At the r²SCAN level, K2LiAgBr2Cl2 in Pmm2 shows a reflectivity R(λ = 589 nm) of 7.937 %, a 589 nm refractive index of 1.784, an extinction coefficient κ (λ = 589 nm) of 0.000, a 193 nm refractive index of 2.216 and an extinction coefficient κ (λ = 193 nm) of 0.377.